{"compound": "PtAg", "system": "(110) film, about 8 Å thick ({100} on the underlying cubic axes)", "method": "PBEsol", "a [Å]": 3.923, "b lattice parameter [Å]": 8.175, "average nearest-neighbor distance ⟨d_NN⟩ [Å]": 2.744, "thickness d from the bottommost to the topmost atom [Å]": 6.098}
{"compound": "As4BeCdGe2", "space_group": "I-4, #82", "system": "aluminum incorporated on the cadmium sublattice (Al_Cd), site fraction 1/5", "method": "PBEsol", "ΔE_sub [eV]": -0.30}
{"compound": "OTi5", "space_group": "C2/c, #15", "method": "MACE-MPA-0 (machine-learned potential)", "K_0 [GPa]": 130}
{"compound": "AlPtY2", "space_group": "P4/mmm, #123", "system": "neutral yttrium-on-aluminum antisite (Y_Al), 32-atom supercell, referenced to the pure elements", "method": "PBEsol", "formation energy [eV]": 1.63}
{"compound": "Cu2Ni3Y", "space_group": "P6/mmm, #191", "system": "gold incorporated on the copper sublattice (Au_Cu), site fraction 1/12", "method": "r2SCAN", "ΔE_sub [eV]": -0.12}
{"compound": "Se5Ti3", "space_group": "P-1, #2", "system": "neutral selenium-site vacancy (V_Se) (site 4 of 5), 32-atom supercell, Ti-rich conditions", "method": "LDA", "remark": "doubtful: it includes the strain energy of another functional's geometry", "formation energy [eV]": 1.39}
{"compound": "Pb7S4Se3", "space_group": "C2/m, #12", "method": "HSE06", "a [Å]": 7.403, "b lattice parameter [Å]": 4.277, "c-axis length [Å]": 24.67}
{"compound": "Sc2Se3(010)", "space_group": "P21/m, #11", "system": "film thickness 13.3 Å", "method": "HSE06", "theoretical electronic band gap [eV]": 2.08, "measured": "bulk Sc2Se3 (Fddd): band gap 2.13 eV"}